Computed values

## CH2CHC* → CHCHC* + H* on the Al-terminated D0₂₃ ZrAl3(110) surface
harmonic transition-state theory on optB88-vdW//rev-vdW-DF2 results
remark: the same calculation in rev-vdW-DF2 missed its lab check on barriers
log10 of the forward rate coefficient in s⁻¹ at 200 °C: -0.1
log10 of the forward rate coefficient in s⁻¹ at 300 °C: 2.2
log10 of the forward rate coefficient in s⁻¹ at 400 °C: 3.8
log10 of the site-normalized backward rate constant in s⁻¹ at unit coverages, 300 °C: 2.0

## the reaction Al(CH3)2Cl* → Al(CH3)Cl* + CH3* on Al-terminated RuAl(100) precovered with 1.9 tmm per nm², 1.07 nm² cell, tmm: trimethylenemethane
harmonic transition-state theory on rev-vdW-DF2 results
remark: this method missed its lab check on clean surfaces' barriers; the barrier may be too high, as the path starts above the reactants' lowest state; no saddle, and the path may rise further; may be too fast, as any rise to the separated fragments isn't counted
log10 of the forward rate coefficient in s⁻¹ at 200 °C: 1.9
log10 of the forward rate coefficient in s⁻¹ at 300 °C: 3.7
log10 of the forward rate coefficient in s⁻¹ at 400 °C: 4.9
log10(reaction probability per collision from the gas) at 300 °C, site blocking by the layer ignored: -0.3